DFT results

the gas-phase reaction CoI2 → CoI + I was studied in ωB97M(2)//PBE0-D3(BJ) (remark: spin-orbit coupling is treated only roughly), where its reaction enthalpy for bond cleavage at 298 K equals 275.4 kJ/mol.

the gas-phase reaction Pb(NH2)4 → Pb(NH2)3 + NH2 was studied in ωB97M-V//PBE0-D3(BJ) (remark: not checked against measurements), where its reaction enthalpy for bond cleavage at 298 K equals 204.3 kJ/mol, its reaction Gibbs energy, ΔrG, at T = 298 K and p = 1 bar equals 159 kJ/mol, its reaction Gibbs energy, ΔrG, at T = 500 K and p = 1 bar equals 126 kJ/mol and its reaction Gibbs energy, ΔrG, at T = 700 K and p = 1 bar equals 93 kJ/mol.

Within r²SCAN-D4//PBE0-D3(BJ), the gas-phase reaction SeH(NHMe) → SeH + NHMe (remark: not checked against measurements) is found to have a reaction enthalpy for bond cleavage at 298 K of 201.5 kJ/mol.

the gas-phase reaction ZnHPh → ZnH + Ph was studied in CCSD(T)//PBE0-D3(BJ) (remark: not checked against measurements), where its reaction enthalpy for bond cleavage at 298 K equals 362.5 kJ/mol.

Within ωB97M-V//PBE0-D3(BJ), the gas-phase reaction BH2(OMe) → BH(OMe) + H (remark: not checked against measurements) is found to have a reaction enthalpy for bond cleavage at 298 K of 440.0 kJ/mol, a reaction Gibbs energy, ΔrG, at T = 298 K and p = 1 bar of 405 kJ/mol, a reaction Gibbs energy, ΔrG, at T = 500 K and p = 1 bar of 380 kJ/mol and a reaction Gibbs energy, ΔrG, at T = 700 K and p = 1 bar of 354 kJ/mol.

the gas-phase reaction B(OEt)3 → B(OEt)2 + OEt was studied in r²SCAN-D4//PBE0-D3(BJ) (remark: not checked against measurements), where its reaction enthalpy for bond cleavage at 298 K equals 525.5 kJ/mol.

Within ωB97M-V//PBE0-D3(BJ), the gas-phase reaction MnCp2 → MnCp + Cp (remark: not checked against measurements; a ground state's spin is unsure) is found to have a reaction enthalpy for bond cleavage at 298 K of 306.0 kJ/mol, a reaction Gibbs energy, ΔrG, at T = 298 K and p = 1 bar of 260 kJ/mol, a reaction Gibbs energy, ΔrG, at T = 500 K and p = 1 bar of 226 kJ/mol and a reaction Gibbs energy, ΔrG, at T = 700 K and p = 1 bar of 192 kJ/mol.

the gas-phase reaction Si(NHEt)(NMe2)3 → Si(NMe2)3 + NHEt was studied in ωB97M(2)//PBE0-D3(BJ) (remark: not checked against measurements), where its reaction enthalpy for bond cleavage at 298 K equals 444.6 kJ/mol.

the gas-phase reaction Cu(acac)2 → Cu(acac) + acac (acac: acetylacetonato) was studied in ωB97M(2)//PBE0-D3(BJ) (remark: not checked against measurements), where its reaction enthalpy for bond cleavage at 298 K equals 273.1 kJ/mol.

Within CCSD(T)//PBE0-D3(BJ), the gas-phase reaction GeH3Me → GeH3 + Me is found to have a reaction enthalpy for bond cleavage at 298 K of 327.4 kJ/mol.

Within PBE0-D3(BJ), the gas-phase reaction RhCp(CO)2 → RhCp(CO) + CO (remark: not checked against measurements; a ground state's spin is unsure) is found to have a reaction enthalpy for bond cleavage at 298 K of 239.1 kJ/mol and a reaction entropy ΔSr (298 K, 1 bar) of 155 J/(mol K).

Within ωB97M-V//PBE0-D3(BJ), the gas-phase reaction GeH2Br2 → GeH2Br + Br is found to have a reaction enthalpy for bond cleavage at 298 K of 323.2 kJ/mol, a reaction Gibbs energy, ΔrG, at T = 298 K and p = 1 bar of 282 kJ/mol, a reaction Gibbs energy, ΔrG, at T = 500 K and p = 1 bar of 253 kJ/mol and a reaction Gibbs energy, ΔrG, at T = 700 K and p = 1 bar of 225 kJ/mol.